At the PBEsol level, a neutral Cd vacancy defect in RhCdF₆ (space group R3̄) (32-atom supercell) shows an electronic DOS in a window of about ±0.4 eV centered on the Fermi energy of 0.492 states/eV per atom, a spin polarisation of the electronic states near the Fermi level of -79.48 %, a total magnetic moment per cell of 6 μB and a max. atomic spin moment ms of 0.852 μB. According to r2SCAN+D4, Ga incorporated on the Cd sublattice (site 3 of 3) in InCd₆CuO₈ (space group P4̄2m) (1 out of 12) (remark: doubtful) has a spin polarisation of the electronic states near the Fermi level of -18.44 %. At the HSE06 level, In incorporated on the Ge sublattice in Bi₂Ge₃O₉ (space group P6₃/m) (1 out of 6) (remark: doubtful: it includes the strain energy of another functional's geometry) shows a substitution energy E_sub of 3.72 eV. According to r2SCAN, a neutral Sc-on-Pt antisite defect (site 2 of 2) in ZnPt₂Sc (space group I4̄m2) (36-atom supercell) has a mean radial shift ⟨Δr⟩ of the defect's first neighbours (negative if inward) of 0.045 Å and a max. displacement of host atoms of 0.163 Å. According to PBEsol, AlIn₃N₃P(010) (space group Cm) (10.7 Å slab) has a VBM depth below vacuum of 4.55 eV. At the PBEsol level, NiPdFeMn(112̄0) (space group P3m1) (7.7 Å slab) (remark: doubtful) shows an electronic DOS in a window of about ±0.2 eV centered on the Fermi energy of 1.290 states/eV per atom, a spin polarisation of the electronic states near the Fermi level of -10.49 % and a max. atomic spin moment ms of 3.293 μB. According to r2SCAN, Ag₂CaSrF₈ (space group I422) has a crystal density of 4.707 g/cm³, a ⟨dNN⟩ of 2.155 Å, a lattice constant a of 5.651 Å, a lattice parameter c of 10.95 Å, a mean separation ⟨d⟩ between calcium and its 8 closest neighbors of 2.369 Å and a mean separation ⟨d⟩ between strontium and its 8 closest neighbors of 2.481 Å. According to r2SCAN+rVV10, Al₃ZnCo₂(110) (space group P4/mmm) (8.1 Å slab) has a vacuum work function of 4.65 eV. At the PBEsol+DMFT level, Sc3Rh2Ag (space group P4/mmm) shows a maximum dynamically screened moment of a d shell in the paramagnetic state of 0.000 μB, a largest unscreened (instantaneous) d-shell local moment of 1.190 μB and a quasiparticle mass enhancement 1/Z of 1.028. At the HSE06 level, V₃CaO₈ (space group C2/m) (remark: doubtful) shows a calculated band gap of 1.85 eV. At the PBEsol level, PtCo₄Ir₂ (space group Imm2) shows a polycrystalline longitudinal sound velocity of 5.452 km/s, a polycrystalline transverse sound velocity of 3.071 km/s and a Debye temperature from elastic constants of 442.8 K. According to rVV10, a 2D slab of Pb₅S₂I₆ (space group C2/m) (number of layers: 1) has an E_vac − E_CBM of 3.83 eV. According to N12, Ni6AuAg3In2 (space group P3m1) has a mean atomic volume of 15.7 Å3/atom. According to r2SCAN, S incorporated on the Se sublattice in Sr₃SeTe₂ (space group C2/m) (1 out of 5) has a substitution energy E_sub of 0.00 eV. At the PBEsol level, the (10-10) surface of Li3TbBi2 (space group P-3m1) (8.0 Å film) shows a ⟨dNN⟩ of 2.852 Å, a height difference between the highest and lowest nuclei in the film of 7.176 Å and a minimum nearest-neighbour distance of 2.755 Å. According to PBEsol, HfLa₂MgO₆ (space group R3̄) has a direction-averaged hole mass mh (harmonic mean) of 1.051 m₀.